DFT results

| Crystal | Space group | Case | Theory | Remark | Result |
|---|---|---|---|---|---|
| LuTe | P63/mmc | I substituting for Te, 12.5% I | PBEsol | - | N(E) within ~0.4 eV of EF 0.676 states/eV per atom |
| Zr2Hf3C2N3 | #160 | Ta_Zr defect (next to 6 N), 16.7% Ta doping | PBE | - | N(E) within ~0.4 eV of EF 0.236 states/eV per atom |
| Re2Hf | #194 | Hf_Re[0] defect (site 2 of 2), simulation box of 36 atoms | PBEsol | - | N(E) within ~0.4 eV of EF 0.816 states/eV per atom |
| zirconium mononitride | #194 | V_Zr[0] defect, biaxially strained by +1.5% in the (0001) plane, cell of 36 atoms | rev-vdW-DF2 | - | N(E) within ~0.4 eV of EF 0.270 states/eV per atom |
| NiAsP | #29 | - | PBE+rVV10L | - | N(E) within ~0.4 eV of EF 0.229 states/eV per atom |
| TiTaSi2 | Immm | neutral Ta-on-Ti antisite, under +1% of biaxial strain in the (010) plane (on the ordered crystal's own axes), 32-atom cell | PBE | - | N(E) within ~0.4 eV of EF 0.514 states/eV per atom |
| PtAs | #194 | (11-20) slab, 3.9 Å slab | PBEsol | doubtful | N(E) within ~0.4 eV of EF 0.362 states/eV per atom |
| zirconium ditelluride | #164 | at a (0001) biaxial strain of +1% | SCAN | - | N(E) within ~0.4 eV of EF 0.285 states/eV per atom |
| ordered W0.25Mo0.75N | #187 | - | r2SCAN | - | N(E) within ~0.4 eV of EF 0.392 states/eV per atom |
| AlCuBe4 | #8 | at a (110) biaxial strain of -4.5% | PBE | - | N(E) within ~0.4 eV of EF 0.150 states/eV per atom |
| LaLuRh6B4 | P6/mmm | neutral Rh vacancy, 36-atom cell | r2SCAN | - | N(E) within ~0.4 eV of EF 0.356 states/eV per atom |
| Si5PC2 | P1 | middle pair | GFN1-xTB (tight binding) | - | N(E) within ~0.4 eV of EF 0.117 states/eV per atom; defect pairing energy (negative when pairing is favourable) -0.239 eV |